First-principles data

Compound & Space group & Functional & Result \\
\hline
triarsenic acid (H5As3O10) & P1 & DFT (r2SCAN) & density ρ 3.11 g/cm3; cohesive energy per atom 3.84 eV atom⁻¹ \\
K4SeBr2 & R-3m & r²SCAN+rVV10 & density ρ 2.30 g/cm3; ΔE vs. competing phases 83 meV/atom; cohesive energy per atom 2.94 eV atom⁻¹ \\
TmFe2Si2 & I4/mmm & DFT (PBE) & density ρ 7.64 g/cm3; ΔE vs. competing phases -57 meV/atom; density of states at the Fermi level 0.90 per eV per atom \\
Sm2SF4 & R-3m & DFT (PBE) & density ρ 6.49 g/cm3; ΔE vs. competing phases 31 meV/atom \\
La4Mg2PdAl3 & Immm & DFT (r2SCAN) & density ρ 4.75 g/cm3; ΔE vs. competing phases 91 meV/atom; cohesive energy per atom 3.81 eV atom⁻¹; density of states at the Fermi level 0.81 per eV per atom \\
LiMnAuGa & F-43m & DFT (r2SCAN) & density ρ 9.07 g/cm3; ΔE vs. competing phases 31 meV/atom; cohesive energy per atom 3.16 eV atom⁻¹; density of states at the Fermi level 0.23 per eV per atom \\
Rb2GdCl5 & Cmcm & r²SCAN+rVV10 & density ρ 3.40 g/cm3; ΔE vs. competing phases 36 meV/atom; cohesive energy per atom 4.09 eV atom⁻¹ \\
NaPbFe2O6 & Fm-3m & DFT (r2SCAN) & density ρ 6.80 g/cm3; cohesive energy per atom 4.37 eV atom⁻¹; density of states at the Fermi level 0.228 per eV per atom \\